Calculated properties

r2SCAN shifted to the HSE06 gap + SOC gives BiVO4 (C2) a refractive index at long wavelengths of 2.15, an electronic permittivity of 4.62, a refractive index at 589 nm of 2.22, a birefringence at long wavelengths of 0.216, a birefringence at 589 nm of 0.243 and a Abbe number of 21. In experiments on BiVO4 (phase not stated), the refractive index is 2.45 (single crystal, at 670 nm, mean refractive index).
r2SCAN+rVV10 shifted to the HSE06 gap gives C₅H₈O₇P₂S₂ (C2/c) a refractive index at long wavelengths of 1.78, an electronic permittivity of 3.17, a refractive index at 589 nm of 1.82, a birefringence at long wavelengths of 0.230, a birefringence at 589 nm of 0.265 and a Abbe number of 28.
r2SCAN shifted to the HSE06 gap predicts that SrCaMgF₆ (P3̄1c) has a refractive index at long wavelengths of 1.40, an electronic permittivity of 1.96, a refractive index at 589 nm of 1.41, a birefringence at long wavelengths of 0.015, a birefringence at 589 nm of 0.015 and a Abbe number of 110.
r2SCAN shifted to the HSE06 gap predicts that Rb₂AuPuO₆ (I4/mmm) has a refractive index at long wavelengths of 2.51, an electronic permittivity of 6.29, a refractive index at 589 nm of 3.32, a birefringence at long wavelengths of 0.691, a birefringence at 589 nm of 1.780 and an onset of direct absorption at 1 per μm of 1.87 eV.